Calculated properties

Crystal	Symmetry	Theory	Shear modulus μ [GPa]	E-modulus [GPa]	Poisson's ratio	Crystal density [g cm⁻³]	Bulk modulus (K) [GPa]	Ranganathan–Ostoja-Starzewski anisotropy index	experiment
Ti6Ir5Zn	C2/m	DFT (r2SCAN)	75.8	204	0.34	12.2	217	0.58	-
CaAgPdF6	C2/c	DFT (r2SCAN)	13.2	35.8	0.36	4.51	33.1	1.6	-
SrBi4Si3O13	P63	DFT (r2SCAN)	48.4	120	0.24	6.90	76.7	0.09	-
BaAlGeH	P3m1	DFT (r2SCAN)	40.6	96.1	0.18	4.59	48.9	0.82	-
BaSrF4	R-3m	DFT (r2SCAN)	28.5	74.9	0.31	4.63	66.8	0.03	-
Zn4SeS3	P-43m	DFT (r2SCAN)	34.1	88.9	0.30	4.46	74.7	0.86	-
triclinic nickel(II) metavanadate	-	r2SCAN+U	61.1	154	0.26	4.36	106	0.39	-
CuSnTe2	P2/m	r2SCAN+rVV10	18.0	47.3	0.31	6.45	40.4	0.49	-
Ba7In3O2	Cmmm	DFT (r2SCAN)	17.5	44.6	0.27	5.52	32.9	0.12	-
SrNi2Si	R-3m	DFT (r2SCAN)	38.4	100	0.31	5.29	83.0	2.4	-
Ti2Sn	P63/mmc	DFT (r2SCAN)	67.0	170	0.27	6.52	122	0.36	-
Ba2LaAg6	P6/mmm	DFT (r2SCAN)	14.0	37.8	0.35	7.04	38.2	0.47	-
MgHfCuZn	F-43m	DFT (r2SCAN)	55.4	141	0.28	8.45	105	1.0	-
defect chalcopyrite HgAl2Se4	I-4	DFT (r2SCAN)	21.1	53.4	0.27	5.19	38.2	0.95	bulk modulus = 66 GPa (defect chalcopyrite); HgAl2Se4 (spinel, Fd-3m): density = 6.06 g/cm³ (metastable high-pressure phase, X-ray density)
Ba3MgGe2O8	P-3	DFT (r2SCAN)	51.5	130	0.26	5.62	91.3	0.42	-
Ba2CaCu2	P4/mbm	DFT (r2SCAN)	10.5	27.0	0.29	4.36	21.0	0.80	-
RbSmTe2	R-3m	r2SCAN+rVV10	18.7	46.7	0.25	5.37	30.9	1.0	-
Tb2Ni12P7	P-6	DFT (r2SCAN)	79.5	209	0.31	8.02	186	0.02	-
Ba4AuO	P21/m	DFT (r2SCAN)	6.8	17.8	0.30	4.47	14.6	2.0	-
KYCdCl6	P-31c	r2SCAN+rVV10	7.4	19.7	0.33	2.83	16.7	2.0	-
Sn4Sb3Te	Cmmm	r2SCAN+rVV10	28.1	72.4	0.29	6.92	57.3	1.7	-
SrCaMn(PO4)2	P-1	r2SCAN+U	36.9	95.9	0.30	3.69	77.4	0.38	-
AgGe2SiAs4	Fmm2	DFT (r2SCAN)	25.6	67.1	0.31	5.17	54.3	1.1	-
BiSc2TaO8	Cmmm	DFT (r2SCAN)	89.3	231	0.29	6.80	182	1.7	-